Compound & Case & Functional & Strong-absorption edge at α = 10 × 10⁴ cm⁻¹ [eV] & R at 589 nm [%] & Real part of the complex refractive index at 589 nm & Imaginary refractive index (589 nm) & Real part of the complex refractive index at 193 nm & Imaginary refractive index (193 nm) & experiment \\
\hline
triclinic double perovskite Sr$_2$MgMoO$_6$ & - & PBE0 & 4.845 & 12.83 & 2.116 & 0.000 & 1.683 & 0.916 & - \\
B8 BaO & keeping the RaO lattice & HSE06 & 4.784 & 11.15 & 2.003 & 0.000 & 2.119 & 0.596 & unstrained BaO (cubic, Fm-3m): refractive index = 1.9841 (single crystal, at 589 nm, 298 K) \\